Simulation summary

methylated amorphous SiO2 (a model of SiOCH), with 2.8 Si-CH3 and 1.4 OH per nm², reaction hexyne → C6H10(CH3)* (in which the surface's Si-C bond parts, with what it took from the surface in brackets; hexyne = 3-hexyne), 1.45 nm² cell, gas at 10 Pa by transition-state theory on optB88-vdW//r2SCAN+rVV10 (remark: r2SCAN+rVV10 missed its lab check on sticking probabilities; one patch of a glass that a learned potential made; the slab may have a lower form; with estimated vibrations) → base-10 logarithm of the per-site net rate in s⁻¹ at 150 °C, assuming no competing reactions -33.3, base-10 logarithm of the per-site net rate in s⁻¹ at 250 °C, assuming no competing reactions -27.1, base-10 logarithm of the per-site net rate in s⁻¹ at 350 °C, assuming no competing reactions -22.9, base-10 logarithm of the per-site net rate in s⁻¹ at 450 °C, assuming no competing reactions -19.8